{"compound": "MgSe3Sr2", "space_group": "Immm", "system": "cell parameters taken from Ca2MgSe3", "method": "HSE06 hybrid DFT", "theoretical smallest direct gap [eV]": 3.395, "optical transition energy (median) [eV]": 7.195}